Q: What does DFT (LDA) give for a sheet of Pt2 S1 Se3 [Pm] (1L) (remark: doubtful)?
A: The ionization energy is 6.17 eV.

Q: What does DFT-PBEsol give for a substitutional barium impurity at the potassium site (6-fold site) in Ga1 K3 O3 [C2/m] (1 out of 12) (remark: doubtful)?
A: The mean distance from the doped site to its 6 nearest neighbours is 2.730 Å.